Calculated properties

| Crystal | Space group | Case | Theory | Remark | Top optical phonon [cm⁻¹] |
|---|---|---|---|---|---|
| PdP2O6 | Pmna | +3% uniaxial strain along [100], other dimensions held | MACE-MPA-0 (machine-learned potential) | without LO-TO splitting | 1094 |
| GeSi6C | P3m1, no. 156 | (0001) biaxial strain, ε = +0.5% | PET-MAD-S 1.6 (machine-learned potential) | without LO-TO splitting | 665 |